## cleavage of the Si-O bond of Si(CH₃)₂-O by HF in aqueous solution, ring Si(CH₃)₂O(SiH₂O) (cluster model of a low-k organosilicate), 3 additional explicit water molecules, 1 M etchant, associative mechanism
ωB97M-V/C-PCM//B3LYP-D4 results
remark: this method missed its lab check; a structure keeps a stray imaginary mode
largest free energy barrier at 25 °C measured from the reactants or any preceding minimum: 48.7 kJ/mol
lg(k/s⁻¹) per bond from Eyring theory at 25 °C and c(etchant) = 1 mol/L: 4.3

## uncovered (111) face of platinum, surface Pt atom (bonded to H and 9 Pt; 0.2 Å above the adsorbate-free surface's top heavy atom) beside reacted HCl (split into Cl (on Pt) and H (on Pt)), areal coverage of 0.94 per square nanometer
RPBE ΔSCF on r2SCAN+rVV10 geometries results
remark: other products may be lower
Pt 4f7/2 core-level binding energy (CLBE, Fermi-level reference, aligned to one measured peak): 71.57 eV
XPS chemical shift of Pt 4f7/2 from the substrate component: 0.51 eV